r2SCAN run on Zr3RuZn2 in P4/mmm finished: average volume per atom = 18.0 Å³/atom